Computed values

formula & symmetry & theory & bulk modulus [GPa] \\
\hline
TiNiSnS3 & P21/m & rVV10 & 45 \\